Calculated properties

* Ba2PoMnO6 (space group Fm-3m), (110) surface, 8.7 Å film: vdW-DF-C09 (remark: not the ground state) largest spin moment on one atom 3.647 μB
* Zr₆RhSn (space group Pm3̄, No. 200), neutral Zr-on-Sn antisite defect, supercell of 32 atoms: LDA density of states within about 0.4 eV of the Fermi level 1.212 states/eV per atom
* FeCo₂Ni₂ (space group I4mm, No. 107): PBEsol bulk modulus 222 GPa
* Mn₄GaGe₃ (space group R3, No. 146), neutral Ge vacancy, 32-atom supercell, referenced to the pure elements: MACE-MPA-0 (machine-learned potential) defect formation energy 1.8 eV
* Ga₆PAs₄Sb (space group Cm, No. 8), neutral As-on-Ga antisite defect (site 6 of 6), 36-atom supercell, referenced to the pure elements: PBEsol defect formation energy 1.8 eV
* Ta₂VFe (110) (space group Fm3̄m, No. 225), 6.5 Å thin film: r2SCAN density of states within about 0.2 eV of the Fermi level 1.177 states/eV per atom
* LuScMn₄C₄ (space group F222, No. 22): HSE12s volume 11 Å³ per atom
* SnGe₅Se₃Te₃ (space group Cm, No. 8): MACE-MPA-0 (machine-learned potential) bulk modulus 27 GPa
* CaMgIn (001) (space group Pnma, No. 62), 17.5 Å thin film: PBEsol work function 3.2 eV
* Mn₂Co (001) (space group I4₁/amd, No. 141), 5.2 Å thin film: PBEsol (remark: not the ground state; doubtful: the cells may be in different spin or electronic states, so their differences needn't come from the stated change) surface energy 3.1 J/m²
* Co₆HfZr₂Si₆ (space group I4/mmm, No. 139), substitutional Ni impurity at the Co site (site 2 of 2), dopant: Ni, 4.17%: PBEsol density of states within about 0.4 eV of the Fermi level 0.576 states/eV per atom
* KBiSSe (112̄0) (space group R3m, No. 160), 6.2 Å thin film: HSE06 surface energy 0.4 J/m²
* BaAu₈Cu₄ (space group C2/m, No. 12), neutral Au-on-Cu antisite defect, 26-atom supercell, referenced to the pure elements: PBEsol defect formation energy 0.0 eV
* Ni2Si3 (space group P63/mmc), neutral Si vacancy (6-fold site), 40-atom cell: LDA density of states within about 0.4 eV of the Fermi level 0.340 states/eV per atom
* Pd₃In (space group Pm3̄m, No. 221), substitutional Ta impurity at the In site, sublattice concentration 1/8: rev-vdW-DF2 density of states within about 0.4 eV of the Fermi level 0.636 states/eV per atom
* IrAlF6 (space group R-3), (10-10) surface, 4.3 Å film: HISS electron affinity 5.3 eV